Computed values

compound  symmetry  functional  constant-volume specific heat (Cv, 298 K) [J g⁻¹ K⁻¹]
PdF4  Fdd2  r2SCAN meta-GGA  0.544
Mg2CdO3  P-3m1  r2SCAN meta-GGA  0.572
AlGeTe3  P-31m  r2SCAN+rVV10  0.246
CdCl2-type NiI2  R-3m  r2SCAN+U+rVV10  0.233
NiC2O4  P21/c  r2SCAN+U  0.693
KGdS2  R-3m  r2SCAN+rVV10  0.360
InCrF4  C2/c  r2SCAN+U  0.525
MoF5 (molybdenum(V) fluoride)  C2/m  r2SCAN+U+rVV10  0.628